DFT results

- Cu2Nb3 (space group I4/mmm): r2SCAN theoretical density 8.613 g/cm3, mean NN distance 2.679 Å, a 3.285 Å, unit-cell parameter c 14.50 Å, average distance from the Nb site to its 14 nearest neighbors 2.946 Å
- Cs2CoS2F (space group P-3m1): LDA average electron effective mass 0.88 mₑ
- SnPb2I6 (space group C2/m): LDA average electron effective mass 0.30 mₑ
- Fe2RuAl3 (space group P4/mmm): PBEsol net magnetization 0.3 μB/atom